Computed values

Q: What does DFT (r2SCAN) give for Mn<sub>2</sub>RuSi [F-43m]?
A: The bulk modulus K is 150 GPa.

Task: estimate the r²SCAN+U result for GdMo5O8 [P21/c].
Answer: mean atomic volume 13 Å³/atom

Q: What does the study of adsorption in BEEF-vdW (on RPBE's structures) give for ScHf<sub>2</sub>N<sub>3</sub>(0001) surface [P-3m1]?
A: The standard deviation of the hydrogen adsorption energy over the BEEF-vdW ensemble is 0.12 eV.

Task: estimate the DFT (r2SCAN) result for the (113) surface of BaCuTe2 [P4/nmm].
Answer: E<sub>vac</sub> − E<sub>F</sub> 4.6 eV

Task: estimate the DFT (r2SCAN) result for Ta<sub>5</sub>Nb<sub>2</sub>(001) surface [I4/mmm].
Answer: E<sub>surf</sub> 2.4 J m-2

In experiments on RbSH (R-3m), the formation enthalpy is -62.4 kcal/mol, or -0.902 eV/atom (298 K).
Q: What does r²SCAN+rVV10 give for RbSH [I4/m]?
A: The ΔE<sub>f</sub> is -0.9 eV/atom.

Q: What does r²SCAN+rVV10 give for LN-type ZnSnO<sub>3</sub>?
A: The effective mass of electrons is 0.23 m_e.

Task: estimate the DFT (r2SCAN) result for CaNi<sub>5</sub>Sb<sub>3</sub> [Cmcm].
Answer: mean atomic volume 17 Å³/atom